First-principles data

(100)-oriented C54 TiSi2 surface in Fddd, t_film = 5.9 Å
functional: PBE
mean density of states in a window of roughly ±0.2 eV centred on E_F: 0.708 states/eV per atom

cubic Li3Cd in Fm-3m
functional: PBEsol
mean density of states in a window of roughly ±0.2 eV centred on E_F: 0.441 states/eV per atom
mean carrier speed at the Fermi energy: 7.873 10⁵ m/s

(11-20)-oriented trigonal K2Sn2CTe surface in P3m1, t_film = 5.7 Å
functional: optB86b-vdW
mean density of states in a window of roughly ±0.2 eV centred on E_F: 0.256 states/eV per atom

Mg3Sn in P63/mmc
functional: PBEsol
mean density of states in a window of roughly ±0.2 eV centred on E_F: 0.443 states/eV per atom

TiNbO4, film with its surfaces parallel to the (100) planes, film thickness ca. 10 Å, Miller indices {110} in the underlying tetragonal lattice, S substitution at the outermost O positions
functional: AM05
mean density of states in a window of roughly ±0.2 eV centred on E_F: 0.523 states/eV per atom
spin polarisation of the electronic states near the Fermi level: 13.27 %
maximum atom-resolved spin moment: 0.493 μB

(11-20)-oriented hexagonal MnCoGe surface in P6_3/mmc, t_film = 8.0 Å
functional: PBEsol
mean density of states in a window of roughly ±0.2 eV centred on E_F: 0.885 states/eV per atom
spin polarisation of the electronic states near the Fermi level: -11.84 %
maximum atom-resolved spin moment: 2.783 μB

monoclinic TiSnSe4 in C2/m, freestanding sheet, 1L
functional: PBE+D3(BJ)
mean density of states in a window of roughly ±0.2 eV centred on E_F: 0.206 states/eV per atom

(0001)-oriented Ni3Sn-type Ti3In surface, t_film = 4.7 Å
functional: PBEsol
mean density of states in a window of roughly ±0.2 eV centred on E_F: 2.207 states/eV per atom

monoclinic MoReS4 in Cm, freestanding sheet, 3 monolayers
functional: rVV10
mean density of states in a window of roughly ±0.2 eV centred on E_F: 0.455 states/eV per atom

TiSnSSe3 in Cm, sheet, 3 layers
functional: LDA
mean density of states in a window of roughly ±0.2 eV centred on E_F: 0.247 states/eV per atom

rhombohedral PdPtSTe in R3m, freestanding sheet, 3 monolayers
functional: LDA
mean density of states in a window of roughly ±0.2 eV centred on E_F: 0.559 states/eV per atom

TiS2 in P-3m1, sheet, 2 layers
functional: LDA
remark: doubtful
mean density of states in a window of roughly ±0.2 eV centred on E_F: 0.170 states/eV per atom

PtCu2 in P21/m
functional: r²SCAN
mean density of states in a window of roughly ±0.2 eV centred on E_F: 0.404 states/eV per atom

(010)-oriented orthorhombic TaMo surface in Cmmm, t_film = 9.2 Å
functional: PBEsol
mean density of states in a window of roughly ±0.2 eV centred on E_F: 0.803 states/eV per atom

(110)-oriented beta-LiPb surface in Pm-3m, t_film = 7.6 Å
functional: r²SCAN
remark: doubtful
mean density of states in a window of roughly ±0.2 eV centred on E_F: 0.329 states/eV per atom

Ta3GeSi5, (001) film, about 13 Å thick ({0001} on the underlying hexagonal axes), with Sn for the outermost Si
functional: PBEsol
mean density of states in a window of roughly ±0.2 eV centred on E_F: 0.628 states/eV per atom

WSi2, film with its surfaces parallel to the (110) planes, thickness ~9 Å, Mo replacing the outermost W atoms
functional: PBEsol
mean density of states in a window of roughly ±0.2 eV centred on E_F: 0.469 states/eV per atom

3R-TaS2, freestanding sheet, 1L
functional: r²SCAN+D3(BJ)
mean density of states in a window of roughly ±0.2 eV centred on E_F: 0.758 states/eV per atom

(010)-oriented monoclinic FeNiB2 surface in P2_1/m, t_film = 9.0 Å
functional: WC
remark: doubtful
mean density of states in a window of roughly ±0.2 eV centred on E_F: 0.446 states/eV per atom

CaF2-type NiSi2
functional: PBEsol
mean density of states in a window of roughly ±0.2 eV centred on E_F: 0.297 states/eV per atom
mean carrier speed at the Fermi energy: 6.581 10⁵ m/s

monoclinic Mo3ReS8 in Cm, freestanding sheet, 2 monolayers
functional: optB86b-vdW
mean density of states in a window of roughly ±0.2 eV centred on E_F: 0.368 states/eV per atom

(010)-oriented orthorhombic ordered W0.8Mo0.2 surface in Fmmm, t_film = 4.5 Å
functional: PBE
mean density of states in a window of roughly ±0.2 eV centred on E_F: 1.066 states/eV per atom

(100)-oriented orthorhombic ordered PtGe0.5Si0.5 surface in Pmn2_1, t_film = 9.1 Å
functional: PBEsol
remark: doubtful
mean density of states in a window of roughly ±0.2 eV centred on E_F: 0.401 states/eV per atom

(100)-oriented tetragonal NbSiAs surface in P4/nmm, t_film = 10.4 Å
functional: PBEsol
mean density of states in a window of roughly ±0.2 eV centred on E_F: 0.406 states/eV per atom